| Compound | Symmetry | Case | Theory | Remark | Substitutional energy [eV] |
|---|---|---|---|---|---|
| orthorhombic beryllium silicon nitride | Pna21 | platinum-on-beryllium substitution, site fraction 1/8 | HSE | - | 7.61 |
| YLa2Mg | C2/m | tin-on-magnesium substitution, site fraction 1/8 | HSE | - | -1.55 |
| BaAuCu | P-6m2 | Ni substituting for Au, 1 in 8 | PET-OMat-S (machine-learned potential) | - | 1.61 |
| MgPt3 | Cmmm | Cd substituting for Mg, 1 in 8 | MACE-MPA-0 (machine-learned potential) | - | 1.38 |
| InAu6Cr | P4/mmm | iron-on-chromium substitution, site fraction 1/4 | r2SCAN+rVV10 | not the ground state; doubtful: the run may have ended in a false, metastable or unconverged electronic or spin state | 0.71 |
| SnCu3 | P63/mmc | iron-on-tin substitution, site fraction 1/6 | r²SCAN | - | 0.82 |
| CuAl2-type NiTa2 | - | indium-on-nickel substitution, site fraction 1/8 | r²SCAN | - | 2.23 |
| Al3FeLa3Si2 | P31m | germanium-on-silicon substitution, site fraction 1/6 | r2SCAN+rVV10 | doubtful: it includes the strain energy of another functional's geometry | -0.37 |
| NaKRbSb | P-3m1 | bismuth-on-antimony substitution, site fraction 1/8 | PET-OMAD-S (machine-learned potential) | - | 0.14 |
| GeBi2Te4 | R-3m | tantalum-on-germanium substitution, site fraction 1/4 | LDA | doubtful: it includes the strain energy of another functional's geometry | 1.74 |
| chalcopyrite cadmium germanium diphosphide | - | tin-on-phosphorus substitution, site fraction 1/16 | PBEsol+D3 | doubtful: it includes the strain energy of another functional's geometry | 1.33 |
| ordered CrW0.5Mo0.5C2 | Pmm2 | cobalt-on-chromium substitution (site 2 of 2), site fraction 1/8 | SevenNet-l3i5 (machine-learned potential) | - | 1.06 |
| calcium wolframate | C2/c | tantalum-on-calcium substitution, site fraction 1/4 | SOGGA | doubtful | 4.46 |
| Pb2Ti6O | P-3m1 | manganese-on-lead substitution, site fraction 1/6 | GGA-PBEsol | - | 1.05 |
| Cu4YCa2Ge4 | C2/m | strontium-on-calcium substitution, site fraction 1/6 | GGA-PBEsol | - | 0.57 |
| Hf2Ge | I4/mcm | niobium-on-hafnium substitution, site fraction 1/16 | SevenNet-0 (machine-learned potential) | - | 0.35 |
| SrMgAu2Ge2 | C2/m | Li substituting for Au, 1 in 8 | HSE | doubtful | 0.45 |
| Al2GaCu9 | P4/mmm | cadmium-on-aluminum substitution, site fraction 1/8 | GGA-PBEsol | - | 1.04 |
| marcasite-type NiSe2 | Pnnm | Co substituting for Ni, 1 in 8 | SevenNet-l3i5 (machine-learned potential) | - | -0.16 |
| ThNa2K2O4 | C2/m | barium-on-potassium substitution, site fraction 1/6 | SevenNet-l3i5+D3(BJ) (machine-learned potential) | - | -1.42 |
| niobium diarsenide | C2/m | cobalt-on-arsenic substitution (8-fold site), site fraction 1/24 | r²SCAN | - | 3.07 |
| Sn4AuPd | P4/mmm | antimony-on-tin substitution, site fraction 1/16 | r²SCAN | - | 0.26 |
| Zn2GeO4 | R-3 | Ga substituting for Ge, 1 in 6 | LDA | doubtful: it includes the strain energy of another functional's geometry | 1.92 |
| Ti4ZrN2 | R-3m | iron-on-titanium substitution (site 2 of 2), site fraction 1/16 | MACE-MPA-0 (machine-learned potential) | - | 2.13 |
| Al3Fe2Si | Fd-3m | gallium-on-silicon substitution, site fraction 1/4 | r2SCAN+rVV10 | - | 1.03 |
| Zr5Ga3 | P63/mcm | Ti substituting for Zr (8-fold site), 1 in 20 | r2SCAN+SOC | doubtful: it includes the strain energy of another functional's geometry | 0.07 |
| Sn2InAg | P4/mmm | lead-on-silver substitution, site fraction 1/9 | PET-OMat-S (machine-learned potential) | - | 0.44 |
| In6Cu6La | C2/m | manganese-on-copper substitution (site 1 of 2), site fraction 1/12 | GGA-PBEsol | - | 0.70 |
| Sn6Mn6Sc | P6/mmm | indium-on-tin substitution (site 3 of 3), site fraction 1/18 | PET-OMat-S (machine-learned potential) | - | 0.47 |
| Ca2PtAu | Amm2 | Cu substituting for Pt, 1 in 6 | HSE | - | 1.39 |
| TiV3 | Fm-3m | Mg substituting for Ti, 1 in 8 | r²SCAN | - | 1.10 |
| SnHgAs2 | I-42d | indium-on-tin substitution, site fraction 1/8 | BEEF-vdW | doubtful: it includes the strain energy of another functional's geometry | 0.14 |